Calculated properties

| formula | functional | remark | electron barrier height [eV] | hole barrier height [eV] |
|---|---|---|---|---|
| Pd3P on top of GaSb(110) | r²SCAN with HSE06 band edges | this method failed its lab check | 0.42 | 0.12 |
| film of TaN(100) [Fm-3m] on LaSeF(0001) [P6_3/mmc] | r²SCAN+rVV10 with HSE06 band edges | this method failed a lab check: a barrier's change between two metals on one substrate | -0.18 | 2.62 |